short-circuited NiAl(001)/Zn0.67Mg0.33O(0001)/NiAl(001) capacitor with a wurtzite film and Al-terminated electrodes, 8 cation planes thick, ordered alloy with zigzag chains of the rarer cation, CsCl-type NiAl strained to fit the film, single domain, planes counted from the interface that the polarization points away from by r2SCAN+rVV10 (remark: not checked against measurements; an interface reacted) => polar cation–anion offset (out of plane, cation plane no. 7) 0.62 Å, polar cation–anion offset (out of plane, cation plane no. 8) -0.02 Å
Mo(110)/wz-Al0.67Sc0.33N(0001)/Mo(110) heterostructure under short-circuit conditions, 8 cation planes thick, ordered alloy with zigzag chains of the rarer cation, at -1% biaxial strain, bcc Mo strained to fit the film, abrupt single-domain model, planes counted from the interface that the polarization points away from by r2SCAN+rVV10 (remark: not checked against measurements; the electrode is strained by up to 5.3%) => polar cation–anion offset (out of plane, cation plane no. 7) 0.51 Å, polar cation–anion offset (out of plane, cation plane no. 8) 0.53 Å